DFT results

Q: What does PBEsol give for NaAsCO (space group R-3) (remark: without LO-TO splitting)?
A: The highest optical phonon frequency at Γ is 869 1/cm.

Q: What does PBEsol give for HfNb3PtIn (space group P1) (remark: without LO-TO splitting)?
A: The highest optical phonon frequency at Γ is 229 1/cm.

Q: What does r²SCAN give for RbTaSCl4 (space group C2) ((010)-plane biaxial strain: +2%, cell clamped out of plane) (remark: without LO-TO splitting)?
A: The highest optical phonon frequency at Γ is 501 1/cm.

Q: What does r²SCAN give for Hf3Si2 (space group P4/mbm) (biaxial ε∥ = +1%, (001) plane) (remark: without LO-TO splitting)?
A: The highest optical phonon frequency at Γ is 402 1/cm.